S at the Σ5 (210)[001] symmetric tilt grain boundary in fcc Au, substituting on the most open Au site, one solute atom per 0.76 nm² / DFT (r2SCAN) (remark: this method missed its lab check) / segregation energy ΔE_seg from a bulk Au substitutional site (negative if bound): -0.57 eV